Computed values

[r²SCAN+rVV10//rev-vdW-DF2] F(ads) on Ru(0001) with an existing NH coverage of 9.8 nm⁻², supercell area of 1.02 nm² (remark: the same calculation in rev-vdW-DF2 missed its lab check on clean surfaces; the layer rearranges into a higher form than its reference, and a lower one may exist): adsorption energy (negative if bound) = -4.19 eV, change in adsorption energy from the clean surface (positive if weaker) = 0.03 eV
[rev-vdW-DF2//r²SCAN+rVV10] 2×1-reconstructed clean Si(001), reaction P (second layer) + Si (top layer) → P (top layer) + Si (second layer) (direct exchange between the top two layers; the two bonded atoms swap places directly, with no adatom or vacancy to help), 2.36 nm² supercell (remark: not checked against measurements; a bare dimer is flat rather than buckled in some state; a structure isn't fully relaxed): reaction energy = -0.37 eV
[DFT-r2SCAN] TiSi2 (Fddd), Mo hopping between interstitial positions, a is the shortest and c the longest lattice vector: Bader charge of Mo (in the lowest state) = 0.10 e, magnetic moment of Mo (in the lowest state) = 0.0 μB, relaxation volume (in the lowest state) = 21.2 Å³, shortest Mo-Si distance (in the lowest state) = 2.50 Å, shortest Mo-Ti distance (in the lowest state) = 2.52 Å
[PBEsol on r²SCAN geometries] Al3Sc (Pm-3m), Zr on Al's site at the antiphase boundary on (111), with a shift of 1/2[1-10] (remark: not checked against measurements): segregation energy (on the site nearest the fault plane, negative if bound) = -0.338 eV, segregation energy (on the lowest site near the fault, negative if bound) = -1.606 eV